First-principles data

tetragonal Rb₂SiBrCl₅ in I4mm was studied in r2SCAN+rVV10, where its nearest neighbours (Si–Cl) equals 2.22 Å, its nearest neighbours (Si–Br) equals 2.43 Å and its nearest neighbours (Rb–Br) equals 3.49 Å. Within r2SCAN, CaPd4ZnSn2 in R-3m is found to have a nearest neighbours (Pd–Zn) of 2.49 Å, a nearest neighbours (Pd–Sn) of 2.67 Å and a nearest neighbours (Ca–Pd) of 3.08 Å. Within r2SCAN, hexagonal lanthanum zinc germanide (LaZnGe) in P6₃/mmc is found to have a nearest neighbours (Zn–Ge) of 2.53 Å, a nearest neighbours (La–Zn) of 3.12 Å and a nearest neighbours (La–Ge) of 3.20 Å. Within r2SCAN, cubic cadmium manganese chromium selenide (CdMnCr₄Se₈) in F4̄3m is found to have a nearest neighbours (Mn–Se) of 2.53 Å, a nearest neighbours (Cr–Se) of 2.54 Å and a nearest neighbours (Cd–Se) of 2.59 Å. Within r2SCAN+rVV10, monoclinic thallium lead niobium sulfide (Tl₃Pb₂NbS₆) in C2/m is found to have a nearest neighbours (Nb–S) of 2.48 Å, a nearest neighbours (Pb–S) of 2.88 Å and a nearest neighbours (Tl–S) of 3.05 Å. orthorhombic intermetallic Mg₂HfZr₄ in Cmmm was studied in r2SCAN, where its nearest neighbours (Hf–Hf) equals 3.12 Å, its nearest neighbours (Mg–Mg) equals 3.12 Å and its nearest neighbours (Zr–Zr) equals 3.12 Å. Within r2SCAN, rhombohedral manganese iron sulfide (Mn₃FeS₆) in R3̄ is found to have a nearest neighbours (Mn–S) of 2.38 Å and a nearest neighbours (Fe–S) of 2.42 Å. triclinic C₂S₇Cl₆ in P1̄ was studied in r2SCAN+rVV10, where its nearest neighbours (C–Cl) equals 1.77 Å, its nearest neighbours (C–S) equals 1.83 Å and its nearest neighbours (S–S) equals 2.03 Å. orthorhombic francium cobalt aluminum fluoride (FrCoAlF₆) in Imma was studied in r2SCAN+U, where its nearest neighbours (Al–F) equals 1.80 Å, its nearest neighbours (Co–F) equals 2.01 Å and its nearest neighbours (Fr–F) equals 3.08 Å. cubic Ba₂SrTeO₆ in Fm3̄m was studied in r2SCAN, where its nearest neighbours (Te–O) equals 1.93 Å, its nearest neighbours (Sr–O) equals 2.38 Å and its nearest neighbours (Ba–O) equals 3.05 Å. triclinic europium neptunium oxide (Eu₃NpO₇) in P1̄ was studied in r2SCAN, where its nearest neighbours (Np–O) equals 1.96 Å and its nearest neighbours (Eu–O) equals 2.24 Å. Within r2SCAN, monoclinic lanthanum ruthenium phosphide (LaRuP₂) in P2₁/m is found to have a nearest neighbours (P–P) of 2.32 Å, a nearest neighbours (Ru–P) of 2.32 Å and a nearest neighbours (La–P) of 2.89 Å. tetragonal sodium neptunium fluoride (Na₃NpF₈) in I4/mmm was studied in r2SCAN+U, where its nearest neighbours (Np–F) equals 2.18 Å and its nearest neighbours (Na–F) equals 2.39 Å. Within r2SCAN, monoclinic intermetallic Y₄Ga₂Sn₅ in P2/m is found to have a nearest neighbours (Ga–Ga) of 2.47 Å, a nearest neighbours (Ga–Sn) of 2.69 Å, a nearest neighbours (Sn–Sn) of 2.93 Å and a nearest neighbours (Y–Ga) of 3.11 Å. Within r2SCAN+U, monoclinic lithium aluminum chromium oxide (Li₄AlCrO₆) in C2 is found to have a nearest neighbours (Cr–O) of 1.85 Å, a nearest neighbours (Al–O) of 1.89 Å and a nearest neighbours (Li–O) of 1.98 Å. Within r2SCAN, tetragonal intermetallic NiPd₄Zn₅ in P4/mmm is found to have a nearest neighbours (Ni–Zn) of 2.51 Å and a nearest neighbours (Pd–Zn) of 2.62 Å. Within r2SCAN+rVV10, orthorhombic Cs₅BiO₄F₂ in Amm2 is found to have a nearest neighbours (Bi–O) of 2.00 Å, a nearest neighbours (Cs–O) of 2.88 Å and a nearest neighbours (Cs–F) of 2.89 Å. Within r2SCAN, Hf3CoNi2Al3 in P-62m is found to have a nearest neighbours (Co–Al) of 2.42 Å, a nearest neighbours (Ni–Al) of 2.59 Å and a nearest neighbours (Hf–Ni) of 2.69 Å. Within r2SCAN+rVV10, triclinic C₁₀H₈N₂S in P1̄ is found to have a nearest neighbours (C–H) of 1.08 Å, a nearest neighbours (C–N) of 1.33 Å, a nearest neighbours (C–C) of 1.39 Å and a nearest neighbours (C–S) of 1.76 Å. Within r2SCAN+rVV10, trigonal Mg₃Ge₂O₅(OH)₄ in P31m is found to have a nearest neighbours (O–H) of 0.96 Å, a nearest neighbours (Ge–O) of 1.71 Å and a nearest neighbours (Mg–O) of 2.03 Å. Within r2SCAN, monoclinic potassium sodium lead fluoride (K₂NaPbF₈) in P2/m is found to have a nearest neighbours (F–F) of 1.95 Å, a nearest neighbours (Pb–F) of 2.09 Å, a nearest neighbours (Na–F) of 2.27 Å and a nearest neighbours (K–F) of 2.57 Å. tetragonal intermetallic Mg₂HfAl₅ in I4/mmm was studied in r2SCAN, where its nearest neighbours (Al–Al) equals 2.84 Å, its nearest neighbours (Hf–Al) equals 2.84 Å and its nearest neighbours (Mg–Mg) equals 2.84 Å. monoclinic sodium copper bromide (Na₂CuBr₄) in C2/m was studied in r2SCAN+rVV10, where its nearest neighbours (Cu–Br) equals 2.43 Å and its nearest neighbours (Na–Br) equals 2.86 Å. Within r2SCAN, Nb2Rh9Cu in P4/mmm is found to have a nearest neighbours (Nb–Rh) of 2.68 Å, a nearest neighbours (Rh–Cu) of 2.69 Å and a nearest neighbours (Rh–Rh) of 2.69 Å. tetragonal rhodium zinc silicide (Rh₅Zn₄Si) in P4/mmm was studied in r2SCAN, where its nearest neighbours (Rh–Si) equals 2.50 Å and its nearest neighbours (Rh–Zn) equals 2.55 Å. orthorhombic lutetium nickel boride (Lu₂Ni₃B₆) in Cmmm was studied in r2SCAN, where its nearest neighbours (B–B) equals 1.71 Å, its nearest neighbours (Ni–B) equals 2.10 Å and its nearest neighbours (Lu–B) equals 2.68 Å. monoclinic intermetallic Sr₃Pd₃Al in C2/m was studied in r2SCAN, where its nearest neighbours (Pd–Al) equals 2.56 Å, its nearest neighbours (Pd–Pd) equals 2.76 Å and its nearest neighbours (Sr–Pd) equals 3.08 Å. MgPuF6 in Fm-3m was studied in r2SCAN, where its nearest neighbours (Mg–F) equals 1.98 Å and its nearest neighbours (Pu–F) equals 2.16 Å. kagome iron monostannide was studied in r2SCAN, where its nearest neighbours (Fe–Fe) equals 2.65 Å and its nearest neighbours (Fe–Sn) equals 2.65 Å. orthorhombic intermetallic Mn₂Co in Pnma was studied in r2SCAN, where its nearest neighbours (Mn–Co) equals 2.47 Å. triclinic SrEuNbVO₆ in P1 was studied in r2SCAN+U, where its nearest neighbours (Nb–O) equals 1.98 Å, its nearest neighbours (V–O) equals 1.99 Å, its nearest neighbours (Eu–O) equals 2.50 Å and its nearest neighbours (Sr–O) equals 2.53 Å. monoclinic C₄H₈N₄ in P2₁/c was studied in r2SCAN+rVV10, where its nearest neighbours (H–N) equals 1.03 Å, its nearest neighbours (C–H) equals 1.09 Å and its nearest neighbours (C–N) equals 1.31 Å.